| compound | space group | system | theory | result |
|---|---|---|---|---|
| In8TeS3Se4 | P3m1 | - | MACE-MPA-0+D3(BJ) (machine-learned potential) | formation energy from the elements -0.50 eV atom⁻¹ |
| TiNbN2 | P4/mmm | - | LDA | average DOS within approximately ±0.4 eV of the Fermi level 0.449 states/eV per atom |
| InGaPBi | Pmm2 | - | PET-OMat-S (machine-learned potential) | bulk modulus B_0 44 GPa |
| HfNb3Si2C6 | P3m1 | - | PET-OMAD-S (machine-learned potential) | C44 32.97 GPa; Poisson's ratio (Voigt–Reuss–Hill average) 0.356; speed of sound (longitudinal, polycrystalline) 6.587 km/s; transverse sound velocity v_t of the polycrystalline aggregate 3.113 km/s; θ_D from elastic constants 442.9 K |
| CaZn5 | P6/mmm | - | PBE | volume per atom 17.9 Å3/atom |
| Ti2S3Te | P3m1 | +2% biaxial strain in the (0001) plane | PBE+D3(BJ) | volume per atom 20.5 Å3/atom |
| Mg2CdPAs | P3m1 | -1.2% biaxial strain in the (0001) plane | RPBE+D3 | computed lowest direct bandgap 0.685 eV |
| FeCo2Sn3 | Cmmm | +1% uniaxial strain along [100] | PBEsol | average DOS within approximately ±0.2 eV of the Fermi level 1.061 states/eV per atom; spin polarization around the Fermi energy -56.76 %; largest local magnetic moment (spin contribution) 1.478 μ_B; E_strain 0.947 meV per atom; uniaxial normal stress (compression negative) 1.782 GPa |
| InHF2 | P4/mmm | +3% biaxial strain parallel to (001) | PBEsol | lowest Γ-point phonon frequency excluding acoustic modes (imaginary reported as negative) 95.90 1/cm; mean electronic dielectric constant ε_∞ 2.886 |
| Ni3SO6 | R3 | spins ferromagnetic | HSE06 | computed bandgap energy 3.06 eV |
| TaW2 | I4/mmm | lattice fixed to that of TaNi2 | PBE | average nearest-neighbor distance ⟨d_NN⟩ 2.599 Å; mean W-site bond distance (CN = 10) 2.608 Å |
| KBiSn2O6 | P4/mmm | - | PBEsol | effective mass of electrons 0.35 m_0 |